Bi₃O₂S₃ [I4/mmm, tetragonal] was studied in the study of doping limits (r²SCAN+rVV10, against HSE06's band edges), where its n-type doping limit below the conduction-band bottom equals 0.07 eV and its p-type doping limit above the valence-band top equals 0.28 eV.
potassium plumbate [Cmc2₁, orthorhombic] was studied in the study of doping limits (r²SCAN, against HSE06's band edges), where its n-type doping limit below the conduction-band bottom equals -0.73 eV and its p-type doping limit above the valence-band top equals 1.17 eV.
cesium zirconate [Cmcm, orthorhombic] was studied in the study of doping limits (r²SCAN, against HSE06's band edges), where its n-type doping limit below the conduction-band bottom equals 0.80 eV.
Within the study of doping limits (r²SCAN, against HSE06's band edges), CaSbO₃ [R3, rhombohedral] is found to have a n-type doping limit below the conduction-band bottom of 2.58 eV and a p-type doping limit above the valence-band top of 1.94 eV.
Within the study of doping limits (r²SCAN, against HSE06's band edges), ordered CuAlTe₁.₅Se₀.₅ [C2, monoclinic] is found to have a n-type doping limit below the conduction-band bottom of 1.11 eV, a p-type doping limit above the valence-band top of -0.21 eV and a lower doping limit of -0.21 eV.